Computed values

Formula & Space group & Theory & Bulk modulus [GPa] \\
\hline
ordered Ga0.25Al0.75Sb & P-43m & r²SCAN+rVV10 & 57 \\